{"compound": "clean TiN(100) surface", "system": "reaction [C3H4F3S]* + Ru(tmm)(CO)3 → [C3H4F3S]Ru(tmm)(CO)2* + CO (Ru(tmm)(CO)3 = tricarbonyl(trimethylenemethane)ruthenium) at a full inhibitor layer of CF3C2H4SH (bound by CF3C2H4SH → C3H4SF3* + ½ H2; 5.6 per nm²), 10 Pa gas pressure, 1.78 nm² cell", "method": "transition-state theory on optB88-vdW//r2SCAN+rVV10", "remark": "not checked against measurements; from a constrained structure, not a true saddle; with estimated vibrations", "kB T² d ln k/dT for the reaction from the adsorbed state at 250 °C [eV]": 8.09, "lg(k/s⁻¹) for the reaction starting from the adsorbed state, 250 °C": -66.7, "log10 of the reaction probability at 250 °C": -81.7}